{"compound": "AlN(10-10) terminated by Al–NH2 and N–H groups (one per surface Al and N, respectively)", "system": "reaction N-AlMeCl* + H → N-AlCl(CH2)* + H2 (hydrogen abstraction by a radical; following N-H* + AlMe2Cl → N-AlMeCl* + CH4; the grafted Al is bonded to one N and one NH2 of the surface), 0.93 nm² cell", "method": "r2SCAN+rVV10", "H-H distance at the transition state (a bond that the reaction forms) [Å]": 0.95, "saddle-point distance R(C···H) of the bond broken in the reaction [angstrom]": 1.34, "lower limit of the transition-state imaginary vibrational frequency [cm-1]": 1054}
{"compound": "bare Ru(0001)", "system": "reaction H2 → H* + H*, 1.01 nm² cell", "method": "r2SCAN+rVV10", "H-H separation in the transition state, bond broken in the reaction [angstrom]": 1.17, "lower limit of the transition-state imaginary frequency [cm-1]": 720, "zero-point energy of the transition state less that of the separated reactants [eV]": 0.01}